Computed values

## thermal ALD of TiAl on Al-terminated γ-TiAl(110) from TiCl4, then AlCl3, then H2, doses: 10 Pa for 2 s then 100 Pa for 10 s then 100 Pa for 10 s, with 5 s purges
a mean-field microkinetic model on rev-vdW-DF2 (worse than guessing on published processes) results
remark: this model missed its lab check; saturation is unsure, as dense layers rebuild the surface; no growth of TiAl, with solid TiCl2 favoured; that may be false, as this functional puts deposition too far uphill; not yet steady
net growth per cycle of titanium at a deposition temperature of 100 °C: -0.0051 atoms/nm²